First-principles data

Calculations on a surface N atom (bonded to 3 Ga, and to Ti of the adsorbate; 0.1 Å above the adsorbate-free surface's top heavy atom) beside intact adsorbed Ti(NMe2)4 on bare GaN(10-10) (coverage 1.01 per nm²) with r²SCAN+rVV10 (remark: partly dissociated, with a bond stretched by over 18%) yield a d(N–Ga) of 1.96 angstrom and a nitrogen–titanium bond distance to the adsorbate of 2.02 angstrom.